r²SCAN+rVV10 predicts that Si<sub>91</sub>N<sub>9</sub> glass (density 2.375 g/cm³) (remark: a learned potential made the glass) has a Young's modulus of elasticity of 125 GPa, a mean coordination of 3.88, a bond length averaged over all bonds of 2.280 angstrom, an energy of formation of 0.115 eV per atom and a pressure of -0.61 GPa.
r²SCAN+rVV10 gives Si<sub>24</sub>C<sub>70</sub>H<sub>6</sub> glass (at.%, density 2.014 g/cm³) (remark: a learned potential made the glass) a Young's modulus of elasticity of 152 GPa, a mean coordination of 3.32, a bond length averaged over all bonds of 1.720 angstrom, an energy of formation of 0.518 eV per atom and a pressure of -2.9 GPa.
r²SCAN+rVV10 predicts that B<sub>80</sub>N<sub>10</sub>H<sub>10</sub> glass (at.%, density 2.614 g/cm³) (remark: a learned potential made the glass) has a Young's modulus of elasticity of 426 GPa, a mean coordination of 5.65, a bond length averaged over all bonds of 1.732 angstrom, an energy of formation of 0.0677 eV per atom and a pressure of 14 GPa.
r²SCAN+rVV10 gives Si<sub>70</sub>N<sub>30</sub> glass (at.%, density 2.268 g/cm³) (remark: a learned potential made the glass) a Young's modulus of elasticity of 120 GPa, a mean coordination of 3.62, a bond length averaged over all bonds of 2.085 angstrom, an energy of formation of -0.329 eV per atom and a pressure of -4.8 GPa.
r²SCAN+rVV10 gives Si<sub>70</sub>N<sub>24</sub>O<sub>6</sub> glass (density 2.441 g/cm³) (remark: a learned potential made the glass) a Young's modulus of elasticity of 133 GPa, a mean coordination of 3.60, a bond length averaged over all bonds of 2.083 angstrom, an energy of formation of -0.482 eV per atom and a pressure of -2.9 GPa.
r²SCAN+rVV10 predicts that Si<sub>95</sub>N<sub>5</sub> glass (density 2.368 g/cm³) (remark: a learned potential made the glass) has a Young's modulus of elasticity of 118 GPa, a mean coordination of 3.94, a bond length averaged over all bonds of 2.311 angstrom, an energy of formation of 0.185 eV per atom and a pressure of 0.56 GPa.
r²SCAN+rVV10 gives Si<sub>88</sub>H<sub>12</sub> glass (at.%, density 2.144 g/cm³) (remark: a learned potential made the glass) a Young's modulus of elasticity of 101 GPa, a bond length averaged over all bonds of 2.364 angstrom, an energy of formation of 0.243 eV per atom and a pressure of -0.88 GPa.
r²SCAN+rVV10 gives Si<sub>64</sub>C<sub>10</sub>N<sub>18</sub>H<sub>8</sub> glass (at.%, density 2.535 g/cm³) (remark: a learned potential made the glass) a Young's modulus of elasticity of 156 GPa, a bond length averaged over all bonds of 2.065 angstrom, an energy of formation of -0.138 eV per atom and a pressure of -0.37 GPa.
r²SCAN+rVV10 gives Si<sub>60</sub>N<sub>18</sub>H<sub>22</sub> glass (at.%, density 2.321 g/cm³) (remark: a learned potential made the glass) a Young's modulus of elasticity of 111 GPa, a mean coordination of 3.78, a bond length averaged over all bonds of 2.108 angstrom, an energy of formation of -0.170 eV per atom and a pressure of 2.2 GPa.
r²SCAN+rVV10 predicts that amorphous C50H50 at 2.296 g/cm³ (remark: a learned potential made the glass) has a Young's modulus of elasticity of 300 GPa, a mean coordination of 3.82, a bond length averaged over all bonds of 1.491 angstrom, an energy of formation of 0.204 eV per atom and a pressure of 35 GPa.
r²SCAN+rVV10 gives B<sub>16</sub>C<sub>54</sub>H<sub>30</sub> glass (at.%, density 2.234 g/cm³) (remark: a learned potential made the glass) a Young's modulus of elasticity of 262 GPa, a mean coordination of 3.74, a bond length averaged over all bonds of 1.551 angstrom, an energy of formation of 0.272 eV per atom and a pressure of 10 GPa.
r²SCAN+rVV10 gives Si<sub>10</sub>B<sub>50</sub>C<sub>33</sub>O<sub>7</sub> glass (density 2.273 g/cm³) (remark: a learned potential made the glass) a Young's modulus of elasticity of 223 GPa, a bond length averaged over all bonds of 1.695 angstrom, an energy of formation of -0.0383 eV per atom and a pressure of -4.8 GPa.
r²SCAN+rVV10 predicts that C<sub>60</sub>H<sub>40</sub> glass (at.%, density 1.812 g/cm³) (remark: a learned potential made the glass) has a Young's modulus of elasticity of 117 GPa, a mean coordination of 3.31, a bond length averaged over all bonds of 1.443 angstrom, an energy of formation of 0.133 eV per atom and a pressure of 5.6 GPa.
r²SCAN+rVV10 gives Si<sub>46</sub>B<sub>15</sub>C<sub>11</sub>N<sub>28</sub> glass (density 2.865 g/cm³) (remark: a learned potential made the glass) a Young's modulus of elasticity of 239 GPa, a mean coordination of 3.73, a bond length averaged over all bonds of 1.870 angstrom, an energy of formation of -0.358 eV per atom and a pressure of 2.4 GPa.
r²SCAN+rVV10 gives Si<sub>17</sub>C<sub>46</sub>H<sub>37</sub> glass (at.%, density 2.410 g/cm³) (remark: a learned potential made the glass) a Young's modulus of elasticity of 193 GPa, a bond length averaged over all bonds of 1.754 angstrom, an energy of formation of 0.196 eV per atom and a pressure of 12 GPa.
r²SCAN+rVV10 gives Si<sub>52</sub>N<sub>31</sub>H<sub>17</sub> glass (at.%, density 2.499 g/cm³) (remark: a learned potential made the glass) a Young's modulus of elasticity of 143 GPa, a mean coordination of 3.60, a bond length averaged over all bonds of 1.955 angstrom, an energy of formation of -0.480 eV per atom and a pressure of 0.46 GPa.